Computed values

Task: estimate the HSE result for a neutral vacant O site in calcite-type scandium orthoborate [R3̄c] (O-rich).
Answer: formation energy 6.8 eV

Q: What does r²SCAN give for a neutral Cu vacancy in Ca2PtCu [P21/m] (Cu-rich)?
A: The formation energy is 0.3 eV.

Q: What does r²SCAN give for a neutral vacant S site in InScS₂ [P6₃/mmc] (S-rich)?
A: The formation energy is 3.5 eV.

Task: estimate the r2SCAN+rVV10 result for a neutral vacant S site in Cs₂Ge₂S₅ [C2/c] (S-rich).
Answer: formation energy 1.2 eV

Q: What does r²SCAN give for a neutral vacant Ga site in Ga₂Ca₄N [I4₁/amd] (Ga-rich)?
A: The formation energy is 1.8 eV.

Task: estimate the r²SCAN result for a neutral vacant Gd site in green phase Gd-211 (Gd-rich).
Answer: formation energy 10.4 eV

Q: What does r²SCAN give for a neutral vacant O site in VTi₁₅O₂₄ [P1] (O-rich)?
A: The formation energy is 6.2 eV.

Task: estimate the r²SCAN result for a neutral Mg vacancy in Mg2Ir5B2As [P4/mbm] (Mg-rich).
Answer: formation energy 2.3 eV

Q: What does r²SCAN give for a neutral vacant N site in TiY₂N₃ [P3̄m1] (N-rich)?
A: The formation energy is 3.5 eV.

Q: What does r²SCAN give for a neutral vacant S site in InBiS₂ [R3̄m] (S-rich)?
A: The formation energy is 1.6 eV.

Q: What does HSE give for a neutral vacant Se site in Cd₃Mg₂Se₅ [I4̄m2] (Se-rich)?
A: The formation energy is 3.1 eV.

Q: What does r²SCAN give for a neutral vacant Se site in CaLi₂GeSe₄ [I4̄2m] (Se-rich)?
A: The formation energy is 1.9 eV.